Computed values

Within DFT (PBEsol), a neutral S antisite on the Pd site (SPd) in coldwellite (Pd3Ag2S) (24-atom simulation cell) is found to have a density of electronic states g(E) within roughly 0.4 eV on either side of the Fermi level of 0.324 states/eV per atom.